DFT results

Within RPBE at r2SCAN's lattice, Al on the Sc site in bixbyite Sc<sub>2</sub>O<sub>3</sub> (C1 geometry, q = +1) is found to have a d<sub>min</sub>(Al–O) at the defect of 1.845 Å.